DFT results

Ru(0001) carrying one adatom, reaction RuCl2* + PMe3(g) → RuCl2(PMe3)* at the added Ru atom (originally bonded to 3 Ru), 1.57 nm² surface cell | RPBE//r2SCAN+rVV10 (remark: not checked against measurements; a state may be metastable; its electronic state is in doubt) | ligand-uptake reaction energy -0.65 eV
YF3(010), reaction Y* + F* + Al(CH3)3(g) → Y(CH3)* + AlF(CH3)2(g) at a top Y atom (originally bonded to 8 F), 1.66 nm² cell | rev-vdW-DF2//r2SCAN+rVV10 (remark: not checked against measurements) | ligand-uptake reaction energy 0.77 eV
β-ZrF4(100) bearing one additional ZrF4 unit, reaction Zr(Me2amd)* + F* + H(Me2amd)(g) → Zr(Me2amd)2* + HF(g) (Me2amd = N,N'-dimethylacetamidinate) at the added Zr atom (originally bonded to 6 F), 1.54 nm² surface cell | RPBE//r2SCAN+rVV10 (remark: not checked against measurements) | ligand-uptake reaction energy 0.92 eV
amorphous HfF4 (a-HfF4), reaction HfH2* + F* + H2(g) → HfH3* + HF(g) at a top Hf atom (originally bonded to 6 F), 1.39 nm² surface cell | r2SCAN+rVV10 (remark: not checked against measurements; includes a rearrangement of the surface; one site of one small amorphous model) | ligand-uptake reaction energy 2.08 eV